Calculated properties

Calculations on substitutional chromium on the titanium site in anatase TiO2 in I41/amd, No. 141 (charge -1, spin 3/2, about D2d symmetry, nucleus: Cr with 6 O at 1.97 to 1.98 Å, part of the defect and with the most spin) with r2SCAN on HSE06 geometries (remark: not checked against measurements) yield a quadrupole coupling eQVzz/h of ⁵³Cr of 3.72 MHz. Calculations on gaseous ZnHMe (name: hydrido(methyl)zinc) with binary-encounter-Bethe (BEB) theory on G0W0 levels//ωB97X-D3(BJ) (remark: not checked against measurements) yield an electron energy at the peak of the ionization cross section of 79 eV. With r2SCAN, we obtain for Ga on Ti's site in RuTi in Pm-3m a Bader charge of Ga of 0.25 e, a magnetic moment of Ga of 0 μB, a relaxation volume of -2.0 Å³, a shortest Ga-Ru distance of 2.67 Å and a shortest Ga-Ti distance of 3.02 Å. With harmonic transition-state theory on r2SCAN+rVV10//rev-vdW-DF2, we obtain for the reaction (CH3)2NNH2* → CH3N(CH2)NH2* + H* on Mo(110) precovered with 1.1 PhMe per nm² (1.75 nm² cell) (remark: the same calculation in rev-vdW-DF2 missed its lab check on clean surfaces' barriers; any barrier to entering the layer is left out; may be too fast, as any rise to the separated fragments isn't counted) a log10 of the reaction probability per collision from the gas (300 °C, if the layer doesn't block it) of 0.0. With RPBE//r2SCAN+rVV10, we obtain for the reaction Zr-O-H* + LaCp3 → Zr-O-La(C5H5)2* + CpH (next cycle's ligand exchange; following O-H* + ZrCl4 → O-ZrCl3* + HCl and then O-ZrCl3* + H2O → O-ZrCl2(OH)* + HCl and then O-ZrCl2(OH)* + H2O → O-ZrCl(OH)2* + HCl and then O-ZrCl(OH)2* + H2O → O-Zr(OH)3* + HCl; the grafted Zr is bonded to one O and one OH of the surface) on α-cristobalite SiO2(101) with a single-silanol density of 4.9 nm⁻² (1.63 nm² cell) (remark: r2SCAN+rVV10 missed its lab check on barriers) an activation barrier (from the adsorbed state) of 0.52 eV, a transition-state energy (relative to the separated reactants) of 0.73 eV, a reverse barrier (from the adsorbed products) of 0.70 eV and an overall barrier (largest rise from any state to a later one, desorption included) of 0.73 eV. Calculations on SrZrO3 (perovskite, 8 f.u.) with 1 In-for-Zr and 1 Ta-for-Zr substitutions (lowest arrangement found, stress-free, space group P-1, pseudocubic axes a ≤ b ≤ c, single domain at 0 K and fixed strain) with r2SCAN+rVV10 with PBEsol's Born charges and ε∞ (remark: this method missed its lab check) yield a mean static permittivity of 34.6, a static permittivity along a of 36.8, a static permittivity along b of 35.7 and a static permittivity along c of 31.2. With r2SCAN-D4/SMD//B3LYP-D4, we obtain for the aqueous Ga(OH)2(H2O)-PH2 + HF reaction (Ga–P cleavage, GaP cluster model) (no further explicit waters, etchant at 1 mol/L, a path on which the metal first binds the new group) (remark: this method missed its lab check; in ωB97M-V/SMD it lies below a neighboring minimum, so is no barrier from that side; includes the metal's uptake of water; the metal may hold too few waters) a Gibbs energy of the third transition state relative to the separated reactants (Ga-P breaks, 25 °C) of -33.5 kJ/mol. Calculations on an Ca atom inserted into amorphous In2O3 (Fermi level at mid-gap) with PBEsol on r2SCAN geometries (remark: not checked against measurements; a learned potential made the glass) yield a most stable charge state of 2 e. With r2SCAN, we obtain for monoclinic P21/c Hf0.75Zr0.25O2 with 6.25% cation-site Al doping and 1.56% of O sites vacant for charge compensation (stress-free, one quasi-random Hf23Zr7Al2O63 cell) (remark: not checked against measurements) a mean optical permittivity of 4.51. With r2SCAN, we obtain for polar orthorhombic HfO2 (space group Pca2_1) with 6.25% of the cations replaced by La and 6.25% by Nb ((001) film at 0% biaxial strain, one quasi-random Hf28La2Nb2O64 cell, uniform polarization reversal with oxygen crossing the cation planes, through Pbcm) (remark: the same calculation in r2SCAN+rVV10 missed its lab check; real films switch at far lower fields) an intrinsic coercive field from the path's steepest slope (forward) of 17.9 MV/cm and an intrinsic coercive field from the path's steepest slope (backward) of 17.1 MV/cm. Calculations on a pair made of substitutional titanium on the hafnium site and substitutional aluminum on the silicon site in hafnon (HfSiO4) (charge 0, spin 1/2, about Cs symmetry, nucleus: Ti with 8 O at 1.93 to 2.31 Å, part of the defect, 2.12 Å from the atom with the most spin) with r2SCAN on HSE06 geometries (remark: not checked against measurements) yield a quadrupole coupling eQVzz/h of ⁴⁷Ti of 27.9 MHz. With r2SCAN on r2SCAN+rVV10 geometries, we obtain for a Cl atom (bonded to Al, and to Zr of the surface; accepting an H bond from O) of intact adsorbed AlCl3 on hydroxylated monoclinic ZrO2 (-111) facet with 4.5 μ-OH groups per nm² (coverage 0.75 per nm²) (remark: a bond of the surface opens) a Bader charge of Cl (ground state) of -0.78 e, a Bader charge of Cl (with the core hole, counting its charge) of -0.02 e and an adsorbate's gain of Bader electrons with the core hole (which overstates the charge transfer) of 0.19. Calculations on a C atom (in C4H10Ga; bonded to 3 H and C; one of 2 alike) of reacted GaEt3 (split into C4H10Ga (on O) and C2H5CuO (with CuO from the slab, with no bond to the surface)) on pristine Cu2O (111) facet (coverage 0.81 per nm²) with PBEsol ΔSCF on r2SCAN+rVV10 geometries (remark: not checked against measurements; another termination may be more stable; the surface is metastable, as it has a lower form; includes a rearrangement of the slab; other products may be lower) yield a core-level C 1s binding-energy shift (relative to C bonded to 3 H and C in gaseous GaEt3) of -0.87 eV. Calculations on a pair made of a vacant copper site and carbon in an interstitial position in Cu3Al in Pmmn, No. 59 (vacancy on the 2b Cu site, with the a axis shorter than b) with LAK + defect scattering theory (remark: not checked against measurements) yield a residual resistivity in the dilute limit (averaged over directions) of 12.7 μΩ cm per at.%. Calculations on the etch step *GeCl2 + HCl(g) → *GeCl2-Cl + H (on 1 O) (HCl splitting its H-Cl bond; once the site has reacted with 2 HCl) on bare rutile GeO2(110) (1.07 nm² cell) with RPBE//r2SCAN+rVV10 (remark: not checked against measurements; sensitive to the slab's thickness) yield an adsorption energy before reaction (negative if bound) of 0.05 eV. Calculations on the reaction CCHC(CC)CC* → CCHCCC* + C2* on Al/Ru-terminated RuAl(110) with optB88-vdW//rev-vdW-DF2 (remark: not checked against measurements) yield a reaction energy (each species adsorbed separately) of 0.21 eV.